DFT results

Task: estimate the DFT (LDA) result for bismuth copper silver oxide (Bi2CuAgO4) (space group P-6m2).
Answer: electron effective mass m* 0.40 m_0

Q: What does mTASK give for a sheet of ScGeBiTe4 (+1% biaxial strain in its plane)?
A: The electron effective mass m* is 0.49 m_0.

Task: estimate the DFT (PBEsol) result for Ga4B3P7 (space group Imm2).
Answer: electron effective mass m* 0.33 m_0

Task: estimate the DFT (r2SCAN) result for ordered Mg0.25Hg0.25Zn0.5Te0.25Se0.75 (space group Cm) (under biaxial strain of -1.5% in the (001) plane).
Answer: electron effective mass m* 0.13 m_0

Task: estimate the AM05 result for lead zinc telluride (PbZn4Te5) (space group I-4m2).
Answer: electron effective mass m* 0.26 m_0

Task: estimate the hybrid DFT (HSE06) result for ScAgSe2 (space group P-3m1) (+2.25% biaxial strain in the (10-10) plane, other dimensions held) (remark: doubtful).
Answer: electron effective mass m* 0.68 m_0

Q: What does hybrid DFT (HSE06) give for K3NaAu2Sb2 (space group Pm)?
A: The electron effective mass m* is 0.28 m_0.

Q: What does r²SCAN+D3(BJ) give for copper zinc titanium sulfide (Cu2ZnTiS4) (space group I-4)?
A: The electron effective mass m* is 0.80 m_0.

Task: estimate the HISS result for ordered Mg2TeI1.5Br0.5 (space group Cm) (remark: doubtful).
Answer: electron effective mass m* 0.34 m_0

Q: What does hybrid DFT (HSE06) give for Be2HgSSe2 (space group Cmc21)?
A: The electron effective mass m* is 0.27 m_0.

Q: What does TASK give for ordered W0.5Mo0.5Se0.25Te1.75 (space group P3m1)?
A: The electron effective mass m* is 0.70 m_0.

Task: estimate the DFT (PBEsol) result for orthorhombic SrSnO3 (space group Pnma) ([001]–[010] shear strain: +5.4%).
Answer: electron effective mass m* 0.40 m_0

Q: What does DFT (r2SCAN) give for chalcopyrite CuGaS2 (space group I-42d) (-0.75% axial strain in the [100] direction)?
A: The electron effective mass m* is 0.17 m_0.
In experiments on unstrained CuGaS2 (I-42d), the electron mass is 0.13 m_e (phase-shift-difference).

Task: estimate the mBJ result for IrAsTe (space group Pca21) (-2.25% uniaxial strain along [010], other dimensions held).
Answer: electron effective mass m* 0.74 m_0

Q: What does DFT (r2SCAN) give for Zn3STe2 (space group P3m1) (-0.5% uniaxial strain along [1-100])?
A: The electron effective mass m* is 0.17 m_0.

Task: estimate the revTPSS result for BaHfPb2O6 (space group P4mm).
Answer: electron effective mass m* 0.22 m_0